Computed values

With optB88-vdW, we obtain for ordered SnS0.2Te0.8 in R-3m a calculated E_gap of 0.00 eV.
Calculations on Pt2S4Se2Sn in P3m1 with r²SCAN+rVV10 yield a calculated E_gap of 0.73 eV.
With BLYP, we obtain for YAP (AlO3Y) (+3% biaxial strain in the (100) plane) a calculated E_gap of 5.35 eV.
Calculations on Cd4O8SiSn in P2/m (at 3 GPa) with HSE06@PBE yield a calculated E_gap of 2.29 eV.
Calculations on a freestanding sheet of NpO5Te with HSE06 yield a calculated E_gap of 3.40 eV.
Calculations on Br2ClCs2Hg2I3 in Pm (+0.8% uniaxial strain along [001]) with HSE06 (remark: doubtful: it relaxed to a cell whose proportions differ from the given one's by over 8%) yield a calculated E_gap of 3.38 eV.
Calculations on Fe2Pt5Zn in I4/mmm (spins alternating (100) planes) with HSE06 yield a calculated E_gap of 0.00 eV.
Calculations on ordered In0.25Sc0.75N in Imm2 with revTPSS yield a calculated E_gap of 1.51 eV.
With r²SCAN, we obtain for Tl2CdPbS4 in I-42m a calculated E_gap of 0.79 eV.
Calculations on HP1-S2Si with r²SCAN+D3(BJ) yield a calculated E_gap of 3.42 eV.
Calculations on GaN4ScY2 in Pmmm with r²SCAN yield a calculated E_gap of 0.87 eV.
Calculations on CdMg2Te4Zn in I-42m with HSE06 yield a calculated E_gap of 2.42 eV.
With HSEsol, we obtain for WO3 in Pbcn (-3% biaxial strain in the (001) plane) a calculated E_gap of 2.73 eV. Experimentally, unstrained WO3 (P21/c) has a band gap of 2.76 eV.
Calculations on LaMnNP in P4/nmm (+3% biaxial strain in the (001) plane) with N12-SX yield a calculated E_gap of 0.00 eV.
With WC, we obtain for AgAsSc2Se2 in I-4m2 a calculated E_gap of 0.98 eV.
With r²SCAN, we obtain for BaK2Se4Si in I-42m a calculated E_gap of 2.76 eV.